Computed values

dinickel silicide (Ni2Si) (#62), isolated 0.7 nm thick (001) slab, 12 atomic layers, both faces Ni-terminated and cut 0.64 Å above the next Si layer, 300 K, current along [010] by r2SCAN (remark: not checked against measurements) => ballistic conductance per unit width 5.46 G₀/nm, Sharvin conductance per unit area 0.604 ×10¹⁵ S/m², ballistic conductance per unit area normalised by its bulk value 0.928, conductivity relative to bulk at the same constant relaxation time 0.901
Mo (Im-3m), free-standing 0.73 nm thick (111) film, 8 atomic layers, with 5.8 H atoms/nm² adsorbed in an ordered layer on the top face, 300 K, current along [1-21] by RPBE on rescaled r2SCAN geometries (remark: not checked against measurements) => ballistic conductance per unit width 5.00 G₀/nm, Sharvin conductance per unit area 0.529 ×10¹⁵ S/m², ballistic conductance per unit area normalised by its bulk value 0.437, conductivity relative to bulk at the same constant relaxation time 0.137, ballistic conductance normalised by that of the bare film for the same transport direction 0.695
columbium (Nb) (#229), isolated 1.17 nm thick (110) slab, 5 atomic layers, 300 K, current along [001] by PBEsol + non-self-consistent spin-orbit coupling on rescaled r2SCAN geometries (remark: not checked against measurements) => ballistic conductance per unit width for a Fermi level shift of -0.2 eV 28.1 G₀/nm, ballistic conductance per unit width for a Fermi level shift of -0.1 eV 26.7 G₀/nm, ballistic conductance per unit width for a Fermi level shift of +0.1 eV 24.4 G₀/nm, ballistic conductance per unit width for a Fermi level shift of +0.2 eV 22.9 G₀/nm
iridium (Ir) (#225), isolated 1.09 nm thick (110) slab, 8 atomic layers, with 9.5 F atoms/nm² adsorbed in an ordered layer on the top face, 300 K, current along [001] by PBEsol + non-self-consistent spin-orbit coupling on rescaled r2SCAN geometries (remark: not checked against measurements; functionals differ widely on its moments) => ballistic conductance per unit width for a Fermi level shift of -0.2 eV 10.5 G₀/nm, ballistic conductance per unit width for a Fermi level shift of -0.1 eV 10.5 G₀/nm, ballistic conductance per unit width for a Fermi level shift of +0.1 eV 10.8 G₀/nm, ballistic conductance per unit width for a Fermi level shift of +0.2 eV 10.8 G₀/nm
nickel monoaluminide (NiAl) (#221), isolated 0.4 nm thick (110) slab, 2 atomic layers, 300 K, current along [1-10] by r2SCAN (remark: not checked against measurements) => ballistic conductance per unit width for a Fermi level shift of -0.2 eV 7.47 G₀/nm, ballistic conductance per unit width for a Fermi level shift of -0.1 eV 7.71 G₀/nm, ballistic conductance per unit width for a Fermi level shift of +0.1 eV 7.03 G₀/nm, ballistic conductance per unit width for a Fermi level shift of +0.2 eV 6.47 G₀/nm
zirconium(III) nitride (ZrN) (#225), isolated 0.65 nm thick (110) slab, 4 atomic layers, 300 K, current along [001] by RPBE on rescaled r2SCAN geometries (remark: not checked against measurements; functionals differ widely on its moments) => ballistic conductance per unit width for a Fermi level shift of -0.2 eV 4.89 G₀/nm, ballistic conductance per unit width for a Fermi level shift of -0.1 eV 5.45 G₀/nm, ballistic conductance per unit width for a Fermi level shift of +0.1 eV 7.02 G₀/nm, ballistic conductance per unit width for a Fermi level shift of +0.2 eV 7.22 G₀/nm
nickel monosilicide (NiSi) (#62), isolated 0.77 nm thick (100) slab, 12 atomic layers, both faces Si-terminated and cut 0.87 Å above the next Ni layer, with 5.4 F atoms/nm² adsorbed in an ordered layer on the top face, 300 K, current along [010] by RPBE on rescaled r2SCAN geometries (remark: not checked against measurements) => ballistic conductance per unit width 5.66 G₀/nm, Sharvin conductance per unit area 0.562 ×10¹⁵ S/m², ballistic conductance per unit area normalised by its bulk value 0.998, conductivity relative to bulk at the same constant relaxation time 0.584, ballistic conductance normalised by that of the bare film for the same transport direction 0.897
elemental rhodium (Rh) (#225), isolated 0.76 nm thick (100) slab, 4 atomic layers, with 6.9 Cl atoms/nm² adsorbed in an ordered layer on the top face, 300 K, current along [011] by r2SCAN (remark: not checked against measurements) => ballistic conductance per unit width for a Fermi level shift of -0.2 eV 16.3 G₀/nm, ballistic conductance per unit width for a Fermi level shift of -0.1 eV 14.8 G₀/nm, ballistic conductance per unit width for a Fermi level shift of +0.1 eV 12.2 G₀/nm, ballistic conductance per unit width for a Fermi level shift of +0.2 eV 10.8 G₀/nm
metallic silver (Ag) (#225), isolated 1.19 nm thick (111) slab, 5 atomic layers, 300 K, current along [10-1] by r2SCAN (remark: not checked against measurements) => ballistic conductance per unit width for a Fermi level shift of -0.2 eV 13.8 G₀/nm, ballistic conductance per unit width for a Fermi level shift of -0.1 eV 14.0 G₀/nm, ballistic conductance per unit width for a Fermi level shift of +0.1 eV 14.2 G₀/nm, ballistic conductance per unit width for a Fermi level shift of +0.2 eV 14.2 G₀/nm
cobalt monosilicide (CoSi) (#198), isolated 0.44 nm thick (100) slab, 8 atomic layers, both faces Co/Si-terminated and cut 1.32 Å above the next Co/Si layer, 300 K, current along the more conductive in-plane <100> axis by PBEsol on rescaled r2SCAN geometries (remark: not checked against measurements; functionals differ widely on its moments) => ballistic conductance per unit width for a Fermi level shift of -0.2 eV 2.53 G₀/nm, ballistic conductance per unit width for a Fermi level shift of -0.1 eV 3.01 G₀/nm, ballistic conductance per unit width for a Fermi level shift of +0.1 eV 4.00 G₀/nm, ballistic conductance per unit width for a Fermi level shift of +0.2 eV 3.58 G₀/nm
MoSi2 (I4/mmm), free-standing 2.96 nm thick (101) film, 30 atomic layers, both faces Si-terminated and cut 0.99 Å above the next Mo layer, 300 K, current along [1-1-1] by PBEsol + non-self-consistent spin-orbit coupling on rescaled r2SCAN geometries (remark: not checked against measurements) => ballistic conductance per unit width for a Fermi level shift of -0.2 eV 7.97 G₀/nm, ballistic conductance per unit width for a Fermi level shift of -0.1 eV 8.12 G₀/nm, ballistic conductance per unit width for a Fermi level shift of +0.1 eV 7.96 G₀/nm, ballistic conductance per unit width for a Fermi level shift of +0.2 eV 6.80 G₀/nm
elemental ruthenium (Ru) (#194), isolated 0.41 nm thick (11-20) slab, 3 atomic layers, 300 K, current along [1-100] by PBEsol on rescaled r2SCAN geometries (remark: not checked against measurements; functionals differ widely on its moments) => ballistic conductance per unit width 5.52 G₀/nm, Sharvin conductance per unit area 1.06 ×10¹⁵ S/m², ballistic conductance per unit area normalised by its bulk value 0.747, conductivity relative to bulk at the same constant relaxation time 0.362
titanium monosilicide (TiSi) (#62), isolated 1.09 nm thick (010) slab, 6 atomic layers, 300 K, current along [001] by RPBE on rescaled r2SCAN geometries (remark: not checked against measurements) => ballistic conductance per unit width 3.86 G₀/nm, Sharvin conductance per unit area 0.272 ×10¹⁵ S/m², ballistic conductance per unit area normalised by its bulk value 1.16, conductivity relative to bulk at the same constant relaxation time 0.607
ruthenium monoaluminide (RuAl) (#221), isolated 0.42 nm thick (110) slab, 2 atomic layers, 300 K, current along [1-10] by r2SCAN (remark: not checked against measurements) => ballistic conductance per unit width 5.88 G₀/nm, Sharvin conductance per unit area 1.08 ×10¹⁵ S/m², ballistic conductance per unit area normalised by its bulk value 0.793, conductivity relative to bulk at the same constant relaxation time 0.656
osmium (Os) (#194), isolated 3.09 nm thick (10-10) slab, 26 atomic layers, both faces Os-terminated and cut 0.79 Å above the next layer, 300 K, current along [0001] by PBEsol + non-self-consistent spin-orbit coupling on rescaled r2SCAN geometries (remark: not checked against measurements; functionals differ widely on its moments) => ballistic conductance per unit width for a Fermi level shift of -0.2 eV 40.5 G₀/nm, ballistic conductance per unit width for a Fermi level shift of -0.1 eV 38.2 G₀/nm, ballistic conductance per unit width for a Fermi level shift of +0.1 eV 39.0 G₀/nm, ballistic conductance per unit width for a Fermi level shift of +0.2 eV 37.9 G₀/nm
W (Im-3m), free-standing 4.04 nm thick (110) film, 18 atomic layers, 300 K, current along [001] by PBEsol on rescaled r2SCAN geometries (remark: not checked against measurements) => ballistic conductance per unit width 52.8 G₀/nm, Sharvin conductance per unit area 1.02 ×10¹⁵ S/m², ballistic conductance per unit area normalised by its bulk value 1.03, conductivity relative to bulk at the same constant relaxation time 0.939
molybdenum monophosphide (MoP) (#187), isolated 0.8 nm thick (0001) slab, 5 atomic layers, both faces Mo-terminated, 300 K, current along [11-20] by RPBE on rescaled r2SCAN geometries (remark: not checked against measurements; functionals differ widely on its moments) => ballistic conductance per unit width 10.0 G₀/nm, Sharvin conductance per unit area 0.973 ×10¹⁵ S/m², ballistic conductance per unit area normalised by its bulk value 1.61, conductivity relative to bulk at the same constant relaxation time 0.854
RuSi (Pm-3m), free-standing 1.02 nm thick (100) film, 7 atomic layers, both faces Si-terminated, 300 K, current along [010] by PBEsol on rescaled r2SCAN geometries (remark: not checked against measurements; functionals differ widely on its moments) => ballistic conductance per unit width 11.5 G₀/nm, Sharvin conductance per unit area 0.878 ×10¹⁵ S/m², ballistic conductance per unit area normalised by its bulk value 1.93, conductivity relative to bulk at the same constant relaxation time 0.858
niobium monoarsenide (NbAs) (#109), isolated 0.59 nm thick (001) slab, 4 atomic layers, unlike faces with the top one Nb-terminated, with 8.3 N atoms/nm² adsorbed in an ordered layer on the top face, 300 K, current along the less conductive in-plane <100> axis by r2SCAN (remark: not checked against measurements) => ballistic conductance per unit width 5.06 G₀/nm, Sharvin conductance per unit area 0.665 ×10¹⁵ S/m², ballistic conductance per unit area normalised by its bulk value 13.2, conductivity relative to bulk at the same constant relaxation time 7.32
cobalt disilicide (CoSi2) (#225), isolated 1.24 nm thick (100) slab, 9 atomic layers, both faces Si-terminated, with 7.1 H atoms/nm² adsorbed in an ordered layer on the top face, 300 K, current along [001] by r2SCAN (remark: not checked against measurements) => ballistic conductance per unit width 12.5 G₀/nm, Sharvin conductance per unit area 0.780 ×10¹⁵ S/m², ballistic conductance per unit area normalised by its bulk value 0.984, conductivity relative to bulk at the same constant relaxation time 0.769, ballistic conductance normalised by that of the bare film for the same transport direction 0.853
TiAl (P4/mmm), free-standing 0.61 nm thick (001) film, indices of the four-atom cell, 3 atomic layers, both faces Al-terminated, 300 K, current along [100] by PBEsol on rescaled r2SCAN geometries (remark: not checked against measurements) => ballistic conductance per unit width 3.97 G₀/nm, Sharvin conductance per unit area 0.507 ×10¹⁵ S/m², ballistic conductance per unit area normalised by its bulk value 0.567, conductivity relative to bulk at the same constant relaxation time 0.525
IrAl (Pm-3m), free-standing 0.45 nm thick (100) film, 3 atomic layers, both faces Al-terminated, 300 K, current along [011] by PBEsol + non-self-consistent spin-orbit coupling on rescaled r2SCAN geometries (remark: not checked against measurements) => ballistic conductance per unit width 4.67 G₀/nm, Sharvin conductance per unit area 0.806 ×10¹⁵ S/m², ballistic conductance per unit area normalised by its bulk value 2.63, conductivity relative to bulk at the same constant relaxation time 1.79
scandium trialuminide (Al3Sc) (#221), isolated 0.72 nm thick (110) slab, 5 atomic layers, both faces Al-terminated, with 4.2 F atoms/nm² adsorbed in an ordered layer on the top face, 300 K, current along [1-10] by PBEsol on rescaled r2SCAN geometries (remark: not checked against measurements) => ballistic conductance per unit width for a Fermi level shift of -0.2 eV 5.87 G₀/nm, ballistic conductance per unit width for a Fermi level shift of -0.1 eV 5.86 G₀/nm, ballistic conductance per unit width for a Fermi level shift of +0.1 eV 4.68 G₀/nm, ballistic conductance per unit width for a Fermi level shift of +0.2 eV 3.93 G₀/nm
NiSi2 (Fm-3m), free-standing 0.62 nm thick (111) film, 6 atomic layers, both faces Si-terminated and cut 0.78 Å above the next Ni layer, with 8 H atoms/nm² adsorbed in an ordered layer on the top face, 300 K, current along [1-21] by RPBE on rescaled r2SCAN geometries (remark: not checked against measurements) => ballistic conductance per unit width for a Fermi level shift of -0.2 eV 6.43 G₀/nm, ballistic conductance per unit width for a Fermi level shift of -0.1 eV 5.75 G₀/nm, ballistic conductance per unit width for a Fermi level shift of +0.1 eV 3.79 G₀/nm, ballistic conductance per unit width for a Fermi level shift of +0.2 eV 3.22 G₀/nm
aluminium (Al) (#225), isolated 0.23 nm thick (111) slab, 1 atomic layer, 300 K, current along [1-21] by PBEsol on rescaled r2SCAN geometries (remark: not checked against measurements) => ballistic conductance per unit width 6.56 G₀/nm, Sharvin conductance per unit area 2.19 ×10¹⁵ S/m², ballistic conductance per unit area normalised by its bulk value 1.46, conductivity relative to bulk at the same constant relaxation time 1.33
cobalt monoaluminide (CoAl) (#221), isolated 2.96 nm thick (100) slab, 21 atomic layers, both faces Al-terminated, 300 K, current along [010] by PBEsol (remark: not checked against measurements) => ballistic conductance per unit width 20.1 G₀/nm, Sharvin conductance per unit area 0.526 ×10¹⁵ S/m², ballistic conductance per unit area normalised by its bulk value 1.08, conductivity relative to bulk at the same constant relaxation time 1.03, percentage of ballistic conductance carried by majority-spin electrons 60 %
Ta (Im-3m), free-standing 0.7 nm thick (110) film, 3 atomic layers, with 6.5 O atoms/nm² adsorbed in an ordered layer on the top face, 300 K, current along [001] by r2SCAN (remark: not checked against measurements) => ballistic conductance per unit width for a Fermi level shift of -0.2 eV 9.58 G₀/nm, ballistic conductance per unit width for a Fermi level shift of -0.1 eV 9.44 G₀/nm, ballistic conductance per unit width for a Fermi level shift of +0.1 eV 10.0 G₀/nm, ballistic conductance per unit width for a Fermi level shift of +0.2 eV 9.86 G₀/nm
PtAl intermetallic (#198), isolated 0.34 nm thick (110) slab, 6 atomic layers, both faces Al-terminated and cut 0.65 Å above the next Al/Pt layer, 300 K, current along [1-10] by r2SCAN (remark: not checked against measurements) => ballistic conductance per unit width 2.37 G₀/nm, Sharvin conductance per unit area 0.532 ×10¹⁵ S/m², ballistic conductance per unit area normalised by its bulk value 2.71, conductivity relative to bulk at the same constant relaxation time 2.09
copper (Cu) (#225), isolated 1.86 nm thick (111) slab, 9 atomic layers, with 9 O atoms/nm² adsorbed in an ordered layer on the top face, 300 K, current along [1-21] by r2SCAN (remark: not checked against measurements; magnetic here, unlike the bulk, perhaps spuriously; functionals differ widely on its moments) => ballistic conductance per unit width 21.6 G₀/nm, Sharvin conductance per unit area 0.902 ×10¹⁵ S/m², ballistic conductance per unit area normalised by its bulk value 0.799, conductivity relative to bulk at the same constant relaxation time 0.609, percentage of ballistic conductance carried by majority-spin electrons 52 %, ballistic conductance normalised by that of the bare film for the same transport direction 0.819
titanium disilicide (TiSi2) (#70), isolated 0.64 nm thick (001) slab, with a the shortest axis and c the longest, 3 atomic layers, with 5.1 Cl atoms/nm² adsorbed in an ordered layer on the top face, 300 K, current along [1-10] by RPBE on rescaled r2SCAN geometries (remark: not checked against measurements) => ballistic conductance per unit width 5.17 G₀/nm, Sharvin conductance per unit area 0.621 ×10¹⁵ S/m², ballistic conductance per unit area normalised by its bulk value 1.01, conductivity relative to bulk at the same constant relaxation time 0.466, ballistic conductance normalised by that of the bare film for the same transport direction 1.18
dipalladium silicide (Pd2Si) (#189), isolated 0.9 nm thick (0001) slab, 5 atomic layers, both faces Pd/Si-terminated and cut 1.75 Å above the next Pd/Si layer, 300 K, current along [11-20] by r2SCAN (remark: not checked against measurements) => ballistic conductance per unit width for a Fermi level shift of -0.2 eV 4.91 G₀/nm, ballistic conductance per unit width for a Fermi level shift of -0.1 eV 3.48 G₀/nm, ballistic conductance per unit width for a Fermi level shift of +0.1 eV 4.32 G₀/nm, ballistic conductance per unit width for a Fermi level shift of +0.2 eV 4.32 G₀/nm
gold (Au) (#225), isolated 1.91 nm thick (111) slab, 8 atomic layers, 300 K, current along [1-21] by RPBE on rescaled r2SCAN geometries (remark: not checked against measurements) => ballistic conductance per unit width for a Fermi level shift of -0.2 eV 19.7 G₀/nm, ballistic conductance per unit width for a Fermi level shift of -0.1 eV 19.9 G₀/nm, ballistic conductance per unit width for a Fermi level shift of +0.1 eV 20.6 G₀/nm, ballistic conductance per unit width for a Fermi level shift of +0.2 eV 20.9 G₀/nm